formula	space group	case	functional	remark	formation energy [eV]
MgCoCrS4	Imma	neutral Cr-on-Co antisite, 28-atom cell, from the pure elements	DFT-r2SCAN	doubtful: it includes the strain energy of another functional's geometry	-1.57
Al3Ga4P4As3	No. 160	neutral Al vacancy (site 1 of 3), 42 atoms per supercell, pure elements as reference	DFT-HSE06	doubtful: it includes the strain energy of another functional's geometry	6.15
Pd6AgYO8	No. 200	neutral interstitial O, 32 atoms per supercell, pure elements as reference	optB88-vdW	doubtful: it includes the strain energy of another functional's geometry	2.27
ZrPd9Sb2	P4/mmm	neutral Zr-on-Sb antisite, 24-atom cell, from the pure elements	PET-OMat-S (machine-learned potential)	-	-1.53
Y6Ge2Se3S	P-1	neutral Y vacancy (next to 1 Ge, 2 S and 3 Se), 36-atom cell, from the pure elements	DFT-HSE06	doubtful: it includes the strain energy of another functional's geometry	2.15
MnNa2SiO4	No. 7	neutral interstitial Mn, 32 atoms per supercell, pure elements as reference	DFT-r2SCAN	-	4.41
Al2Ga8Zn	No. 123	neutral Ga vacancy (site 2 of 3), 33 atoms per supercell, pure elements as reference	DFT-r2SCAN	doubtful	0.05
NbRb3Se3Te	No. 160	neutral Nb antisite on the Te site, 32 atoms per supercell, pure elements as reference	MS2	doubtful: it includes the strain energy of another functional's geometry	7.50
In7As2Sb5	No. 1	neutral interstitial Sb, 42 atoms per supercell, pure elements as reference	DFT-HSE06	doubtful: it includes the strain energy of another functional's geometry	2.45
Rh2LaCa	No. 123	neutral Rh antisite on the La site, 32 atoms per supercell, pure elements as reference	MS-PBEl	doubtful: it includes the strain energy of another functional's geometry	2.94
MnTe2S6	C2/m	neutral F interstitial, 27-atom cell, from the pure elements	DFT-HSE06	doubtful: it includes the strain energy of another functional's geometry	-2.11
IrLaAs2	No. 166	neutral As antisite on the Ir site, 32 atoms per supercell, pure elements as reference	DFT-HSE06	doubtful: it includes the strain energy of another functional's geometry	3.27
CsK3Au2Sb2	Pm	neutral K interstitial, 32-atom cell, from the pure elements	vdW-DF3-opt2	doubtful: it includes the strain energy of another functional's geometry	0.95
Ir9CrNb2	No. 123	neutral Ir vacancy (site 3 of 4), 48 atoms per supercell, pure elements as reference	SevenNet-l3i5 (machine-learned potential)	-	2.18
Ga8P2As3Sb3	No. 156	neutral Sb antisite on the As site (site 2 of 3), 48 atoms per supercell, pure elements as reference	PET-MAD-S 1.6 (machine-learned potential)	-	0.49
Al2Ga6NP7	No. 8	neutral interstitial Al, 48 atoms per supercell, pure elements as reference	SevenNet-0 (machine-learned potential)	-	1.55
TiK2S3	No. 15	neutral S vacancy (6-fold site), 24 atoms per supercell, pure elements as reference	DFT-HSE06	doubtful: it includes the strain energy of another functional's geometry	2.82
InAg12Au3	No. 123	neutral Ag vacancy (site 5 of 5), 32 atoms per supercell, pure elements as reference	DFT-r2SCAN	-	0.63
ThS2	No. 225	neutral S vacancy, 48-atom supercell, S-rich conditions	DFT-PBEsol	-	4.14
InZn2Y2	No. 127	neutral Zn antisite on the In site, 30 atoms per supercell, pure elements as reference	DFT-HSE06	doubtful: it includes the strain energy of another functional's geometry	0.79
CuScY	No. 129	neutral Cu antisite on the Sc site, 24 atoms per supercell, pure elements as reference	BLYP	doubtful: it includes the strain energy of another functional's geometry	0.34
Pt12ScMg3	No. 123	neutral Pt vacancy (site 2 of 5), 32 atoms per supercell, pure elements as reference	DFT-PBEsol	-	2.08
Mo7Ta	No. 123	neutral Mo vacancy (site 3 of 4), 32-atom supercell, Ta-rich conditions	PET-MAD-S 1.6 (machine-learned potential)	-	3.02
Al3Ga5P5As3	No. 1	neutral interstitial F atom, 32 atoms per supercell, pure elements as reference	DFT-PBEsol	-	-2.45
TaFePb2O6	No. 38	neutral O vacancy (next to 1 Fe and 1 Ta), 30 atoms per supercell, pure elements as reference	vdW-DF	not the ground state; doubtful: it includes the strain energy of another functional's geometry	3.67
Mg5Ga4Al4	P-1	neutral Ga vacancy, 26-atom cell, from the pure elements	r²SCAN+rVV10	-	1.03
InNbTi2	No. 123	neutral Ti vacancy, 32 atoms per supercell, pure elements as reference	DFT-HSE06	doubtful: it includes the strain energy of another functional's geometry	2.74
NaSr2LaS4	P2/m	neutral La-on-Sr antisite (site 2 of 2), 32-atom cell, from the pure elements	DFT-r2SCAN	-	-0.06
MoW3Ge2Si6	No. 12	neutral Si vacancy (next to 3 Ge, 2 Si and 5 W), 36 atoms per supercell, pure elements as reference	DFT-PBEsol	-	2.40
Mo2Ti2SSe7	No. 156	neutral Ti vacancy (site 2 of 2), 36 atoms per supercell, pure elements as reference	rev-vdW-DF2	doubtful: the cells may differ in a second way, such as a distortion that only some of them made, so their differences needn't come from the stated change	4.32
Ni2Pt2GeSi	No. 99	neutral Ge antisite on the Ni site, 24 atoms per supercell, pure elements as reference	optB88-vdW	doubtful: it includes the strain energy of another functional's geometry	3.82
Y8As3Te4Se	No. 166	neutral interstitial Te, 32 atoms per supercell, pure elements as reference	DFT-PBEsol	-	3.10